First-principles data

La$_{4}$ON$_{2}$ in R-3m / vdW-DF3-opt2 / magnetic moment 0.00 μ_B/atom